{"compound": "zinc-blende cadmium sulphide", "system": "+3% uniaxial strain along [001], other dimensions held", "method": "PBEsol+D3(BJ)", "strain energy [meV atom⁻¹]": 5.405, "tension-positive uniaxial stress [GPa]": 2.322}
{"compound": "GeSi₅", "space_group": "I4̄m2", "system": "-1.5% biaxial strain in the (110) plane", "method": "Tersoff (force field)", "strain energy [meV atom⁻¹]": 4.199, "average in-plane stress (σxx + σyy)/2 (tensile > 0) [GPa]": -2.216}
{"compound": "GaAlO₃", "space_group": "Pmn2₁", "system": "+1% biaxial strain in the (001) plane, other dimensions held", "method": "MACE-MPA-0 (machine-learned potential)", "strain energy [meV atom⁻¹]": 1.903, "average in-plane stress (σxx + σyy)/2 (tensile > 0) [GPa]": 2.115}
{"compound": "BaGaGeH", "space_group": "P3m1", "system": "+1.5% biaxial strain in the (11-20) plane", "method": "PBE", "strain energy [meV atom⁻¹]": 2.622, "average in-plane stress (σxx + σyy)/2 (tensile > 0) [GPa]": 1.344}
{"compound": "monoclinic zinc tungstate", "system": "-2% biaxial strain in the (100) plane", "method": "PBE", "strain energy [meV atom⁻¹]": 7.171, "average in-plane stress (σxx + σyy)/2 (tensile > 0) [GPa]": -4.841}
{"compound": "Sr2HfTiO6", "space_group": "Amm2", "system": "+4.5% shear strain between [001] and [100]", "method": "PBEsol", "strain energy [meV atom⁻¹]": 6.769, "shear stress component [GPa]": 3.723}
{"compound": "ordered W₀.₈₇₅Mo₀.₁₂₅", "space_group": "C2/m", "system": "-1.6% uniaxial strain along [010]", "method": "EAM (force field)", "strain energy [meV atom⁻¹]": 5.081, "tension-positive uniaxial stress [GPa]": -6.379}
{"compound": "NaGe2N3", "space_group": "Cmc21", "system": "-1.5% uniaxial strain along [010]", "method": "PBE", "strain energy [meV atom⁻¹]": 1.720, "tension-positive uniaxial stress [GPa]": -2.929}
{"compound": "AsI₃ (arsenic triiodide)", "space_group": "R3̄", "system": "+2% uniaxial strain along [1-100], other dimensions held", "method": "rev-vdW-DF2", "strain energy [meV atom⁻¹]": 1.425, "tension-positive uniaxial stress [GPa]": 0.654}
{"compound": "ordered ZnS₀.₄Se₀.₆", "space_group": "I4̄m2", "system": "+0.5% biaxial strain in the (100) plane", "method": "PET-OMAD-S (machine-learned potential)", "strain energy [meV atom⁻¹]": 0.417, "average in-plane stress (σxx + σyy)/2 (tensile > 0) [GPa]": 0.632}
{"compound": "α-alane (AlH₃)", "system": "-0.75% biaxial strain in the (10-10) plane", "method": "PBE", "strain energy [meV atom⁻¹]": 0.331, "average in-plane stress (σxx + σyy)/2 (tensile > 0) [GPa]": -0.829}
{"compound": "olivine magnesium orthosilicate", "system": "-4.5% uniaxial strain along [100]", "method": "PET-OMat-S (machine-learned potential)", "strain energy [meV atom⁻¹]": 11.40, "tension-positive uniaxial stress [GPa]": -7.621}
{"compound": "Mg₂ZnO₃", "space_group": "P3̄m1", "system": "+2% biaxial strain in the (0001) plane", "method": "PBE+D3(BJ)", "strain energy [meV atom⁻¹]": 8.275, "average in-plane stress (σxx + σyy)/2 (tensile > 0) [GPa]": 6.845}
{"compound": "ordered Ta₁.₅Nb₁.₅Ga", "space_group": "Pmm2", "system": "-2% uniaxial strain along [100]", "method": "PET-OMAD-S (machine-learned potential)", "strain energy [meV atom⁻¹]": 5.536, "tension-positive uniaxial stress [GPa]": -5.351}
{"compound": "Ni2Al", "space_group": "P-3m1", "system": "+1.5% uniaxial strain along [11-20]", "method": "EAM (force field)", "strain energy [meV atom⁻¹]": 1.154, "tension-positive uniaxial stress [GPa]": 2.332}
{"compound": "Cr₃AlB₄", "space_group": "Pmmm", "system": "+3% uniaxial strain along [010], other dimensions held", "method": "SevenNet-l3i5 (machine-learned potential)", "strain energy [meV atom⁻¹]": 9.854, "tension-positive uniaxial stress [GPa]": 11.86}
{"compound": "ScMg₂Se₃F", "space_group": "P6̄m2", "system": "-3% biaxial strain in the (0001) plane", "method": "PBE", "strain energy [meV atom⁻¹]": 19.65, "average in-plane stress (σxx + σyy)/2 (tensile > 0) [GPa]": -5.821}
{"compound": "ordered CdS₀.₅Te₀.₅", "space_group": "Cm", "system": "+3% biaxial strain in the (010) plane, other dimensions held", "method": "PET-OMAD-S+D3(BJ) (machine-learned potential)", "strain energy [meV atom⁻¹]": 17.56, "average in-plane stress (σxx + σyy)/2 (tensile > 0) [GPa]": 3.112}
{"compound": "Y₂Sc₂InN₅", "space_group": "R3m", "system": "+1.5% biaxial strain in the (0001) plane", "method": "PET-OMat-S+D3(BJ) (machine-learned potential)", "strain energy [meV atom⁻¹]": 6.993, "average in-plane stress (σxx + σyy)/2 (tensile > 0) [GPa]": 5.684}
{"compound": "c-boron nitride", "system": "-2% biaxial strain in the (001) plane", "method": "MACE-MPA-0 (machine-learned potential)", "strain energy [meV atom⁻¹]": 11.07, "average in-plane stress (σxx + σyy)/2 (tensile > 0) [GPa]": -14.73}
{"compound": "ZrNiSi₂", "space_group": "Pmn2₁", "system": "+1.5% biaxial strain in the (100) plane, other dimensions held", "method": "SevenNet-0 (machine-learned potential)", "strain energy [meV atom⁻¹]": 5.776, "average in-plane stress (σxx + σyy)/2 (tensile > 0) [GPa]": 4.039}
{"compound": "Ga₃AlP₂As₂", "space_group": "Amm2", "system": "-1.2% uniaxial strain along [010]", "method": "PBE", "strain energy [meV atom⁻¹]": 1.302, "tension-positive uniaxial stress [GPa]": -1.440}
{"compound": "Zr₂NbN₃", "space_group": "P3̄m1", "system": "+3.6% biaxial strain in the (11-20) plane", "method": "PET-OMAD-S (machine-learned potential)", "strain energy [meV atom⁻¹]": 38.73, "average in-plane stress (σxx + σyy)/2 (tensile > 0) [GPa]": 14.40}
{"compound": "Na₂HCl", "space_group": "R3̄m", "system": "-2.4% biaxial strain in the (0001) plane", "method": "r2SCAN", "strain energy [meV atom⁻¹]": 4.878, "average in-plane stress (σxx + σyy)/2 (tensile > 0) [GPa]": -1.426}